B1 LaSe by r2SCAN -> lowest principal value of ρ_e-ph at room temperature from the r2SCAN functional 22.08 micro-ohm cm
antiperovskite Ni3ZnN by r2SCAN -> lowest principal value of ρ_e-ph at room temperature from the r2SCAN functional 58.63 micro-ohm cm
cubic LiMgPt2 [Fm-3m] by r2SCAN -> lowest principal value of ρ_e-ph at room temperature from the r2SCAN functional 3.37 micro-ohm cm, resistivity anisotropy ρ_max/ρ_min (r2SCAN) 1, ρ_ph(77 K) from Ziman's formula with r2SCAN 0.68 micro-ohm cm, phonon-limited (1/ρ)(dρ/dT) at room temperature from r2SCAN 0.36 % per K, r2SCAN Drude scattering time τ at room temperature 26.8 fs, ħω_p (r²SCAN) 7.36 eV
cubic YRh3H [Pm-3m] by r2SCAN -> lowest principal value of ρ_e-ph at room temperature from the r2SCAN functional 18.73 micro-ohm cm
tetragonal LaNiSi [I41md] by r2SCAN -> lowest principal value of ρ_e-ph at room temperature from the r2SCAN functional 101.52 micro-ohm cm, resistivity anisotropy ρ_max/ρ_min (r2SCAN) 1.62, ρ_ph(77 K) from Ziman's formula with r2SCAN 18.94 micro-ohm cm, phonon-limited (1/ρ)(dρ/dT) at room temperature from r2SCAN 0.36 % per K, r2SCAN Drude scattering time τ at room temperature 5.7 fs, ħω_p (r²SCAN) 2.70 eV
half-Heusler MgCuSb [F-43m] by r2SCAN -> lowest principal value of ρ_e-ph at room temperature from the r2SCAN functional 25.88 micro-ohm cm, resistivity anisotropy ρ_max/ρ_min (r2SCAN) 1, ρ_ph(77 K) from Ziman's formula with r2SCAN 4.33 micro-ohm cm, phonon-limited TCR at room temperature 0.36 % per K, r2SCAN Drude scattering time τ at room temperature 39.6 fs, ħω_p (r²SCAN) 2.18 eV
orthorhombic Ti2ZnB2 [Cmmm] by r2SCAN -> lowest principal value of ρ_e-ph at room temperature from the r2SCAN functional 12.49 micro-ohm cm, resistivity anisotropy ρ_max/ρ_min (r2SCAN) 1.55, ρ_ph(77 K) from Ziman's formula with r2SCAN 0.97 micro-ohm cm, phonon-limited TCR at room temperature 0.47 % per K, r2SCAN Drude scattering time τ at room temperature 24.5 fs, ħω_p (r²SCAN) 3.68 eV
hexagonal NaSr3N [P63/mmc] by r2SCAN -> lowest principal value of ρ_e-ph at room temperature from the r2SCAN functional 11.94 micro-ohm cm, resistivity anisotropy ρ_max/ρ_min (r2SCAN) 2.01, ρ_ph(77 K) from Ziman's formula with r2SCAN 3.45 micro-ohm cm, phonon-limited (1/ρ)(dρ/dT) at room temperature from r2SCAN 0.36 % per K, Drude transport lifetime τ_tr at room temperature 30.4 fs, ħω_p (r²SCAN) 2.99 eV
hexagonal Sc3AuBe3Si2 [P-62m] by r2SCAN -> lowest principal value of ρ_e-ph at room temperature from the r2SCAN functional 10.65 micro-ohm cm, resistivity anisotropy ρ_max/ρ_min (r2SCAN) 2.31, ρ_ph(77 K) from Ziman's formula with r2SCAN 1.46 micro-ohm cm, phonon-limited TCR at room temperature 0.43 % per K, r2SCAN Drude scattering time τ at room temperature 36.4 fs, ħω_p (r²SCAN) 2.80 eV
cubic KB6 [Pm-3m] by r2SCAN -> lowest principal value of ρ_e-ph at room temperature from the r2SCAN functional 7.68 micro-ohm cm, resistivity anisotropy ρ_max/ρ_min (r2SCAN) 1, ρ_ph(77 K) from Ziman's formula with r2SCAN 0.10 micro-ohm cm, phonon-limited (1/ρ)(dρ/dT) at room temperature from r2SCAN 0.72 % per K, r2SCAN Drude scattering time τ at room temperature 30.6 fs, ħω_p (r²SCAN) 4.56 eV
hexagonal LiCuSn [P63/mmc] by r2SCAN -> lowest principal value of ρ_e-ph at room temperature from the r2SCAN functional 13.25 micro-ohm cm, resistivity anisotropy ρ_max/ρ_min (r2SCAN) 1.25, ρ_ph(77 K) from Ziman's formula with r2SCAN 3.27 micro-ohm cm, phonon-limited (1/ρ)(dρ/dT) at room temperature from r2SCAN 0.347 % per K, r2SCAN Drude scattering time τ at room temperature 7.5 fs, ħω_p (r²SCAN) 6.54 eV
Pd3In [P4/mmm] by r2SCAN -> lowest principal value of ρ_e-ph at room temperature from the r2SCAN functional 10.74 micro-ohm cm, resistivity anisotropy ρ_max/ρ_min (r2SCAN) 1.05, ρ_ph(77 K) from Ziman's formula with r2SCAN 2.01 micro-ohm cm, phonon-limited (1/ρ)(dρ/dT) at room temperature from r2SCAN 0.352 % per K, r2SCAN Drude scattering time τ at room temperature 24.2 fs, ħω_p (r²SCAN) 4.27 eV
trigonal ScH [P-3m1] by r2SCAN -> lowest principal value of ρ_e-ph at room temperature from the r2SCAN functional 21.72 micro-ohm cm, resistivity anisotropy ρ_max/ρ_min (r2SCAN) 4.48, ρ_ph(77 K) from Ziman's formula with r2SCAN 4.07 micro-ohm cm, phonon-limited (1/ρ)(dρ/dT) at room temperature from r2SCAN 0.39 % per K, Drude transport lifetime τ_tr at room temperature 15.6 fs, ħω_p (r²SCAN) 3.27 eV
Ni2BeSi2 [P-3m1] by r2SCAN -> lowest principal value of ρ_e-ph at room temperature from the r2SCAN functional 6.12 micro-ohm cm, resistivity anisotropy ρ_max/ρ_min (r2SCAN) 1.22, ρ_ph(77 K) from Ziman's formula with r2SCAN 0.51 micro-ohm cm, phonon-limited TCR at room temperature 0.431 % per K, r2SCAN Drude scattering time τ at room temperature 24.7 fs, ħω_p (r²SCAN) 5.33 eV
hexagonal Lu3NiZn3Ge2 [P-62m] by r2SCAN -> lowest principal value of ρ_e-ph at room temperature from the r2SCAN functional 38.68 micro-ohm cm, resistivity anisotropy ρ_max/ρ_min (r2SCAN) 1.41, ρ_ph(77 K) from Ziman's formula with r2SCAN 8.63 micro-ohm cm, phonon-limited (1/ρ)(dρ/dT) at room temperature from r2SCAN 0.35 % per K, r2SCAN Drude scattering time τ at room temperature 11.1 fs, ħω_p (r²SCAN) 3.03 eV
ScTiRuB2 [Pmc21] by r2SCAN -> lowest principal value of ρ_e-ph at room temperature from the r2SCAN functional 8.13 micro-ohm cm, resistivity anisotropy ρ_max/ρ_min (r2SCAN) 8.46, ρ_ph(77 K) from Ziman's formula with r2SCAN 1.20 micro-ohm cm, phonon-limited (1/ρ)(dρ/dT) at room temperature from r2SCAN 0.453 % per K, r2SCAN Drude scattering time τ at room temperature 20.2 fs, ħω_p (r²SCAN) 3.55 eV
rhombohedral LiPd2Cu [R-3m] by r2SCAN -> lowest principal value of ρ_e-ph at room temperature from the r2SCAN functional 3.23 micro-ohm cm, resistivity anisotropy ρ_max/ρ_min (r2SCAN) 3.66, ρ_ph(77 K) from Ziman's formula with r2SCAN 0.67 micro-ohm cm, phonon-limited (1/ρ)(dρ/dT) at room temperature from r2SCAN 0.365 % per K, r2SCAN Drude scattering time τ at room temperature 29.9 fs, ħω_p (r²SCAN) 6.20 eV
orthorhombic LaPt [Cmcm] by r2SCAN -> lowest principal value of ρ_e-ph at room temperature from the r2SCAN functional 13.74 micro-ohm cm, resistivity anisotropy ρ_max/ρ_min (r2SCAN) 1.83, Ziman resistivity ρ_e-ph at T = 77 K 3.98 micro-ohm cm, phonon-limited (1/ρ)(dρ/dT) at room temperature from r2SCAN 0.34 % per K, r2SCAN Drude scattering time τ at room temperature 9.5 fs, ħω_p (r²SCAN) 5.33 eV
rhombohedral Li2CuH [R-3m] by r2SCAN -> lowest principal value of ρ_e-ph at room temperature from the r2SCAN functional 8.32 micro-ohm cm, resistivity anisotropy ρ_max/ρ_min (r2SCAN) 5.1, ρ_ph(77 K) from Ziman's formula with r2SCAN 1.78 micro-ohm cm, phonon-limited (1/ρ)(dρ/dT) at room temperature from r2SCAN 0.385 % per K, r2SCAN Drude scattering time τ at room temperature 12.3 fs, ħω_p (r²SCAN) 5.92 eV
Li2PdH2 [I4/mmm] by r2SCAN -> lowest principal value of ρ_e-ph at room temperature from the r2SCAN functional 7.42 micro-ohm cm, resistivity anisotropy ρ_max/ρ_min (r2SCAN) 18.30, ρ_ph(77 K) from Ziman's formula with r2SCAN 0.79 micro-ohm cm, phonon-limited TCR at room temperature 0.559 % per K, r2SCAN Drude scattering time τ at room temperature 42.7 fs, ħω_p (r²SCAN) 3.25 eV
orthorhombic Th2B3C2 [Cmmm] by r2SCAN -> lowest principal value of ρ_e-ph at room temperature from the r2SCAN functional 18.48 micro-ohm cm, resistivity anisotropy ρ_max/ρ_min (r2SCAN) 1.42, ρ_ph(77 K) from Ziman's formula with r2SCAN 2.03 micro-ohm cm, phonon-limited (1/ρ)(dρ/dT) at room temperature from r2SCAN 0.429 % per K, r2SCAN Drude scattering time τ at room temperature 11.6 fs, ħω_p (r²SCAN) 4.54 eV
LuPd3 [Pm-3m] by r2SCAN -> lowest principal value of ρ_e-ph at room temperature from the r2SCAN functional 8.69 micro-ohm cm
Na3Pt7B2 [R-3m] by r2SCAN -> lowest principal value of ρ_e-ph at room temperature from the r2SCAN functional 16.78 micro-ohm cm, resistivity anisotropy ρ_max/ρ_min (r2SCAN) 1.39, ρ_ph(77 K) from Ziman's formula with r2SCAN 3.96 micro-ohm cm, phonon-limited (1/ρ)(dρ/dT) at room temperature from r2SCAN 0.36 % per K, r2SCAN Drude scattering time τ at room temperature 10.1 fs, ħω_p (r²SCAN) 4.86 eV
L12 LaPd3 by r2SCAN -> lowest principal value of ρ_e-ph at room temperature from the r2SCAN functional 7.79 micro-ohm cm
ScHfAsTe2 [R3m] by r2SCAN -> lowest principal value of ρ_e-ph at room temperature from the r2SCAN functional 55.10 micro-ohm cm, resistivity anisotropy ρ_max/ρ_min (r2SCAN) 2.66, ρ_ph(77 K) from Ziman's formula with r2SCAN 11.46 micro-ohm cm, phonon-limited (1/ρ)(dρ/dT) at room temperature from r2SCAN 0.36 % per K, r2SCAN Drude scattering time τ at room temperature 14.4 fs, ħω_p (r²SCAN) 2.21 eV
YCo2B2 [I4/mmm] by r2SCAN -> lowest principal value of ρ_e-ph at room temperature from the r2SCAN functional 9.57 micro-ohm cm, resistivity anisotropy ρ_max/ρ_min (r2SCAN) 1.55, ρ_ph(77 K) from Ziman's formula with r2SCAN 1.11 micro-ohm cm, phonon-limited (1/ρ)(dρ/dT) at room temperature from r2SCAN 0.441 % per K, r2SCAN Drude scattering time τ at room temperature 20.8 fs, ħω_p (r²SCAN) 4.34 eV
hexagonal Ti2AlN [P63/mmc] by r2SCAN -> lowest principal value of ρ_e-ph at room temperature from the r2SCAN functional 16.02 micro-ohm cm
orthorhombic Ca2Pd3 [Immm] by r2SCAN -> lowest principal value of ρ_e-ph at room temperature from the r2SCAN functional 9.05 micro-ohm cm, resistivity anisotropy ρ_max/ρ_min (r2SCAN) 1.97, ρ_ph(77 K) from Ziman's formula with r2SCAN 2.15 micro-ohm cm, phonon-limited (1/ρ)(dρ/dT) at room temperature from r2SCAN 0.35 % per K, r2SCAN Drude scattering time τ at room temperature 30.9 fs, ħω_p (r²SCAN) 3.76 eV
Lu2OsAu [Fm-3m] by r2SCAN -> lowest principal value of ρ_e-ph at room temperature from the r2SCAN functional 7.69 micro-ohm cm, resistivity anisotropy ρ_max/ρ_min (r2SCAN) 1, ρ_ph(77 K) from Ziman's formula with r2SCAN 1.57 micro-ohm cm, phonon-limited (1/ρ)(dρ/dT) at room temperature from r2SCAN 0.345 % per K, r2SCAN Drude scattering time τ at room temperature 18.7 fs, ħω_p (r²SCAN) 5.83 eV
cubic La3SnO [Pm-3m] by r2SCAN -> lowest principal value of ρ_e-ph at room temperature from the r2SCAN functional 43.35 micro-ohm cm, resistivity anisotropy ρ_max/ρ_min (r2SCAN) 1, ρ_ph(77 K) from Ziman's formula with r2SCAN 8.62 micro-ohm cm, phonon-limited (1/ρ)(dρ/dT) at room temperature from r2SCAN 0.35 % per K, r2SCAN Drude scattering time τ at room temperature 5.0 fs, ħω_p (r²SCAN) 4.73 eV
tetragonal LaRh2B2C [I4/mmm] by r2SCAN -> lowest principal value of ρ_e-ph at room temperature from the r2SCAN functional 13.45 micro-ohm cm, resistivity anisotropy ρ_max/ρ_min (r2SCAN) 1.72, ρ_ph(77 K) from Ziman's formula with r2SCAN 2.16 micro-ohm cm, phonon-limited (1/ρ)(dρ/dT) at room temperature from r2SCAN 0.403 % per K, r2SCAN Drude scattering time τ at room temperature 15.8 fs, ħω_p (r²SCAN) 4.45 eV
ThGa2 [P6/mmm] by r2SCAN -> lowest principal value of ρ_e-ph at room temperature from the r2SCAN functional 18.83 micro-ohm cm, resistivity anisotropy ρ_max/ρ_min (r2SCAN) 1.6, ρ_ph(77 K) from Ziman's formula with r2SCAN 4.21 micro-ohm cm, phonon-limited (1/ρ)(dρ/dT) at room temperature from r2SCAN 0.349 % per K, r2SCAN Drude scattering time τ at room temperature 27.6 fs, ħω_p (r²SCAN) 2.87 eV